DFT results

Calculations on SrSnV2WO11 (space group Pc, monoclinic) with DFT-r2SCAN yield a net magnetic moment of 0.00 μB/atom.

Calculations on Pd2AgHg (space group I4/mmm) with DFT-PBEsol yield a shear modulus of 42 GPa and a Young's modulus of 115 GPa.

Calculations on Li5Al10Nb3V2N20 (space group P2_1, monoclinic) with DFT-r2SCAN yield a shear modulus of 79 GPa and a Young's modulus of 200 GPa.

With Boltzmann equation in r²SCAN+rVV10, we obtain for CdIn2SnP4 (space group P-42m, tetragonal) (temperature: 300) a mean lattice thermal conductivity in r2SCAN with dispersion forces at 300 K of 25.8 W/(m K), a lattice thermal conductivity in its worst direction at 300 K by the Boltzmann equation in r2SCAN of 25.18 W/(m K), a ratio of the best direction's lattice thermal conductivity to the worst's at 300 K by the Boltzmann equation in r2SCAN of 1.07, a mean width of the phonons, as a share of their frequency, at 300 K by the Boltzmann equation in r2SCAN of 0.33 % and a share of the lattice thermal conductivity that is tunnelling between modes at 300 K by the Boltzmann equation in r2SCAN of 0.20 %.

With ensemble Monte Carlo (on r²SCAN's valleys corrected by HSE06), we obtain for zincblende AlP (bands: hse06, direction: fastest, kelvin: 300, field: 100, length: 50) a maximum drift velocity of electrons of 1.59 10⁷ cm/s, a field at which electrons reach 90% of their maximum velocity of 69 kV/cm, a fall of the electrons' velocity between the field of its maximum and twice that field of 15 %, a drift velocity of electrons at 100 kV/cm of 1.57 10⁷ cm/s, a mean energy of electrons at 100 kV/cm of 0.173 eV and a mean velocity of electrons over their first 50 nm at 100 kV/cm of 1.57 10⁷ cm/s.

With r²SCAN+rVV10, we obtain for the (10-1) surface of NaGe2Br5 (space group C2) a surface energy of 0.14 J/m2.

Calculations on KPrSnSe3 (space group P3m1, trigonal) with r²SCAN+rVV10 yield a formation energy of -1.47 eV/atom.

With DFT-HSE06, we obtain for Zn2BeO3 (space group Imm2, orthorhombic) a lattice thermal conductivity in its best direction at 300 K by the Boltzmann equation in HSE06 of 23.38 W/(m K).

With optB86b-vdW, we obtain for K2Pt3HfS6 (space group R-3m, rhombohedral) a formation energy of -0.96 eV/atom.

Calculations on Sr2La2HgZnTl2 (space group P-4m2, tetragonal) (spin-orbit: if heavy) with Eliashberg theory (on r²SCAN's linear response, with PBEsol's spin-orbit correction) yield a superconducting temperature by isotropic Eliashberg theory in r2SCAN, with any correction for spin-orbit coupling of 0.0 K, a superconducting temperature by anisotropic Eliashberg theory in r2SCAN, with any correction for spin-orbit coupling of 0.0 K, an electron-phonon coupling λ in r2SCAN, with any correction for spin-orbit coupling of 0.31, a logarithmic mean energy of the phonons that couple in r2SCAN, with any correction for spin-orbit coupling of 7.2 meV, a Sommerfeld coefficient γ in r2SCAN, with any correction for spin-orbit coupling of 8.54 mJ/(mol K²) and a product of λ and the phonons' mean square energy of 23 meV².

With r²SCAN with the gap of HSE06, with independent particles, we obtain for Tl2Ti2O7 (space group C2/m, monoclinic) a film's extinction coefficient k at 248 nm of 0.67 and a film's refractive index n at 248 nm of 2.65.

Calculations on Mg2Si2As3P (space group C2, monoclinic) with DFT-r2SCAN yield a net magnetic moment of 0.00 μB/atom.

Calculations on MgNiSn (space group F-43m, cubic) with r²SCAN+rVV10 yield a formation energy of -0.25 eV/atom.

Calculations on RaHfTe3 (space group Pnma) (temperature: 300) with r²SCAN+rVV10 yield a lattice thermal conductivity along c at 300 K by the Boltzmann equation in r2SCAN of 0.92 W/(m K).

With r²SCAN+rVV10, we obtain for TiSb2O5 (space group C2/c, monoclinic) a volume of 14.2 Å³/atom.

Calculations on BaCd2As2 (space group I4/mmm, tetragonal) with HSEsol yield a net magnetic moment of 0.00 μB/atom.